Simulation summary

At the r²SCAN level, a neutral Hf-on-Pd antisite (site 2 of 5) in HfMnPd14 (P4/mmm, tetragonal) (vs. pure elements, 32 atoms/cell) (remark: doubtful: it includes the strain energy of another functional's geometry) shows a defect formation energy of -3.04 eV.
At the rev-vdW-DF2 level, a neutral Ir vacancy in IrPtCuAl (F-43m) (32-atom cell, from the pure elements) (remark: doubtful: it includes the strain energy of another functional's geometry) shows a defect formation energy of 0.48 eV.
According to r²SCAN, a neutral Al monovacancy (next to 9 Al, 1 Rh and 1 Ru) in RuRhAl12 (Amm2, orthorhombic) (vs. pure elements, 28 atoms/cell) (remark: doubtful: it includes the strain energy of another functional's geometry) has a defect formation energy of 0.76 eV.
At the HSE level, a neutral Al-on-Hf antisite in HfAlC2 (P4/mmm) (32-atom cell, from the pure elements) (remark: doubtful: it includes the strain energy of another functional's geometry) shows a defect formation energy of 2.88 eV.
At the r2SCAN+D3(BJ)-ATM level, a neutral S vacancy (site 8 of 8) in Hf2ZrTiS8 (P3m1) (36-atom cell, from the pure elements) shows a defect formation energy of 4.44 eV.
According to GGA-PBEsol, a neutral Cu-on-Ga antisite (site 3 of 3) in ZrCu6Ga6 (C2/m, monoclinic) (vs. pure elements, 26 atoms/cell) has a defect formation energy of 0.48 eV.
At the r2SCAN+rVV10 level, a neutral Ga-on-As antisite (site 2 of 3) in Ga5AlAs6 (P31m) (36-atom cell, from the pure elements) (remark: doubtful: it includes the strain energy of another functional's geometry) shows a defect formation energy of 2.55 eV.
At the SevenNet-0+D3(BJ) (machine-learned potential) level, a neutral O monovacancy (next to 1 Ti and 1 Zr) in Pb3Zr2TiO9 (P3m1, trigonal) (vs. pure elements, 30 atoms/cell) shows a defect formation energy of 4.75 eV.
According to SevenNet-l3i5 (machine-learned potential), a neutral Cd monovacancy (site 2 of 4) in Cd4Zn2S5Se (P3m1, trigonal) (vs. pure elements, 36 atoms/cell) has a defect formation energy of 3.26 eV.
According to optB88-vdW, a neutral Ni-on-Sc antisite in ScIrNiIn (F-43m, cubic) (vs. pure elements, 32 atoms/cell) (remark: doubtful: it includes the strain energy of another functional's geometry) has a defect formation energy of 2.27 eV.
At the r²SCAN level, a neutral Al-on-Ga antisite in GaAl5N6 (P3m1, trigonal) (vs. pure elements, 48 atoms/cell) shows a defect formation energy of -2.08 eV.
At the GGA-PBEsol level, a neutral Ni vacancy (next to 4 Ga and 8 Ni) in Ni5Cu2Ga (I4/mmm) (32-atom cell, from the pure elements) shows a defect formation energy of 1.33 eV.